tetragonal Pb2GaSbO6 (space group No. 123), +1% (100) biaxial strain / PET-OMAD-S (machine-learned potential) / energy difference ΔE with respect to the unstrained lattice: 2.216 meV/atom / mean in-plane stress (negative in compression): 2.752 GPa
monoclinic K2TaNbO6 (space group No. 6), -2.25% (001) biaxial strain / DFT-r2SCAN / energy difference ΔE with respect to the unstrained lattice: 12.85 meV/atom / mean in-plane stress (negative in compression): -7.417 GPa
tetragonal SnSeN2S (space group No. 119), +2% [110] uniaxial strain, lateral dimensions fixed / PET-MAD-S 1.6 (machine-learned potential) / energy difference ΔE with respect to the unstrained lattice: 3.320 meV/atom / uniaxial stress σ (positive in tension): 3.515 GPa
rhombohedral Mg2Zn3O5 (space group No. 160), biaxially strained by +2.4% in the (0001) plane, cell otherwise fixed / DFT-PBEsol / energy difference ΔE with respect to the unstrained lattice: 11.46 meV/atom / mean in-plane stress (negative in compression): 6.968 GPa